With rev-vdW-DF2, we obtain for the reaction CHC* → CH* + C* on Si-terminated IrSi(011) (axes b < a < c) (remark: the barrier may be too low, as DFT didn't follow the whole path) a TS bond distance of the cleaving C–C bond of 2.64 Å, an imaginary frequency of the transition state (magnitude, rigid slab) of 217 cm^-1, a q_Bader(ads) at the TS of -1.15 e and a zero-point vibrational energy correction to the forward reaction barrier of -0.10 eV.